* diamond-cubic germanium, (As_{Ge}–C_{Ge}) defect complex, experimental lattice constants, q = -1: r²SCAN average Bader charge of 3 Ge atoms 2.6 Å from the defect center 0.45 e, average Bader charge of 3 Ge atoms 3.4 Å from the defect center 0.09 e, average Bader charge of 5 Ge atoms 3.9 Å from the defect center -0.01 e, average Bader charge of 3 Ge atoms 4.7 Å from the defect center -0.01 e, average Bader charge of 2 Ge atoms 4.9 Å from the defect center -0.01 e, average Bader charge of 3 Ge atoms 5.4 Å from the defect center -0.01 e